Simulation summary

formula & symmetry & case & theory & remark & isotropic ²⁹Si hyperfine coupling a [MHz] & axial ²⁹Si hyperfine coupling b (A∥ = a + 2b) [MHz] \\
\hline
diamond cubic Si & Fd-3m & C on Si's site next to S on Si's site, charge +1, spin 1/2, about C3v symmetry, nucleus: Si with 4 Si at 2.35 to 2.36 Å, 5.53 Å from the atom with the most spin, mean of 3 alike & PBEsol on HSE06 geometries & sensitive to the k-mesh; rough, as it's sensitive to the k-mesh; the isotropic part lacks core polarization & -4.62 & -1.26 \\